Computed values

Q: What does r2SCAN+rVV10 give for a body-centered cubic Ta(110)/rhombohedral ZnSnF6(01-12) junction (remark: this method failed a lab check: work of separation)?
A: The ideal work of separation is 2.23 J m-2.

Task: estimate the r2SCAN+rVV10 result for a cubic HfC(100)/tetragonal BAsO4(100) junction, coincidence cell 2 (remark: this method failed a lab check: work of separation).
Answer: ideal work of separation 0.442 J m-2

Task: estimate the r2SCAN+rVV10 result for a TiAl(101) coating on Al2O3(01−12) (corundum structure) (remark: this method failed a lab check: a work of adhesion's change between two substrates).
Answer: ideal work of separation 1.66 J m-2, work of adhesion W_ad (at most 2γ_metal) 1.66 J m-2 and contact angle θ 101 deg

Q: What does r2SCAN+rVV10 give for an orthorhombic K2PtS2(011)/cubic InP(100) junction, coincidence cell 2?
A: The ideal work of separation is 0.499 J m-2, the shortest interatomic distance across the interface is 2.62 Å and the interfacial dipole is -1.67 eV.

Q: What does r2SCAN+rVV10 give for a tetragonal TiAl(101)/tetragonal CuAl2(110) junction?
A: The ideal work of separation is 3.10 J m-2, the shortest interatomic distance across the interface is 2.57 Å and the work function of TiAl minus that of CuAl2 is -0.0497 eV.

Q: What does r2SCAN+rVV10 give for Fm-3m Pt(111) on Pm-3m Pd3Sn(111)?
A: The ideal work of separation is 3.68 J m-2, the shortest interatomic distance across the interface is 2.79 Å and the work function of Pt minus that of Pd3Sn is 1.07 eV.

Q: What does r2SCAN+rVV10 give for a hexagonal SrIn2P2(0001)/hexagonal Ba4Ta2O9(0001) junction?
A: The ideal work of separation is 0.598 J m-2, the shortest interatomic distance across the interface is 2.13 Å and the interfacial dipole is 2.87 eV.

Task: estimate the r2SCAN+rVV10 result for P42/mnm GeO2(110) on R-3m SrCN2(01-12), fit 2.
Answer: ideal work of separation 1.15 J m-2, shortest interatomic distance across the interface 1.88 Å and interfacial dipole 3.09 eV